Calculated properties

## Pb2Hf2P3Cl3 [P-6m2, hexagonal]
PBE results
remark: doubtful
density of states within about 0.2 eV of the Fermi level: 0.532 states/eV per atom

## ε-Cu3Sn [Pmmn]
PBEsol results
density of states within about 0.2 eV of the Fermi level: 0.269 states/eV per atom

## tantalum molybdenum nitride Ta3Mo3N4 [P4mm, tetragonal], +6.75% shear strain between [001] and [110]
PBEsol results
density of states within about 0.2 eV of the Fermi level: 0.325 states/eV per atom
energy relative to the unstrained cell: 23.27 meV/atom
shear stress: 9.713 GPa

## sodium cadmium germanide Na2CdGe [F-43m, cubic]
PBEsol results
density of states within about 0.2 eV of the Fermi level: 0.125 states/eV per atom